r2SCAN predicts that an O atom (bonded to 1 Ga and 2 Zn; 2.73 Å from the defect) at an O vacancy (charge +2; the missing O was bonded to 2 Ga and 1 Zn; nearest metals Ga at 2.1 Å, Ga at 2.7 Å, Zn at 2.7 Å, Ga at 3.4 Å and Zn at 3.9 Å) in amorphous InGaZnO4 (cooled at 270 K/ps) (remark: such values missed their lab check; a learned potential made the glass) has a C_Q (e²qQ/h) of ¹⁷O of 3.42 MHz and an electric-field-gradient (EFG) asymmetry η of 0.55.